Q: What does RPBE give for the (001) surface of MnRh2ZnSb (P4/nmm) (remark: on (001), next to Mn)?
A: The barrier to splitting adsorbed O2 in RPBE is 0.43 eV.

Task: estimate the RPBE result for the (111) tetragonal CoPdPt2 surface (P4/mmm) (remark: on (111), next to Co and Pt).
Answer: barrier to splitting adsorbed O2 in RPBE 0.10 eV and transition-state energy for splitting O2 in RPBE -0.55 eV

Task: estimate the RPBE result for the (001) surface of K2MgAu9 (P2/m) (remark: on the KAu side of (001), next to Au and K).
Answer: barrier to splitting adsorbed O2 in RPBE 0.34 eV, transition-state energy for splitting O2 in RPBE -0.45 eV and energy of O2's fragments side by side in RPBE -1.65 eV

Task: estimate the RPBE result for the (111) tetragonal CoPt2Zn surface (P4/mmm) (remark: on (111), next to Co and Pt).
Answer: barrier to splitting adsorbed O2 in RPBE 0.15 eV and transition-state energy for splitting O2 in RPBE -0.67 eV